Calculated properties

| formula | symmetry | case | functional | atomic volume [A^3/atom] |
|---|---|---|---|---|
| LaYAl2O6 | Imm2, no. 44 | - | MACE-MPA-0 (machine-learned potential) | 11 |
| SrLaGaO4 | I4mm, no. 107 | -1% biaxial strain in the (100) plane | PBEsol | 13 |
| ScInGa2O6 | R3, no. 146 | +2% uniaxial strain along [1-100] | PBEsol | 11 |
| Mn3CuAs2 | P4mm | +1.2% uniaxial strain along [110] | PET-OMat-S (machine-learned potential) | 14 |
| Cu3MnF6 | R-3, no. 148 | - | PBE+U | 13 |
| Ge5SSeTe3 | I4mm, no. 107 | - | PBE | 26 |
| LiInO2 | Cmmm | - | SevenNet-l3i5 (machine-learned potential) | 14 |
| CaPb2TeO6 | Fm-3m | - | PBEsol | 14 |
| PdNi3Si4 | Pm | - | r2SCAN | 13 |
| LiNb2AgO6 | R32, no. 155 | +2% uniaxial strain along [0001] | PBEsol | 11 |
| FeSi-type RuSi | P2_13, no. 198 | +1.5% biaxial strain in the (001) plane | PBE | 13 |
| Sn2SSe | Pmm2, no. 25 | +1% biaxial strain in the (001) plane | PBE+rVV10L | 26 |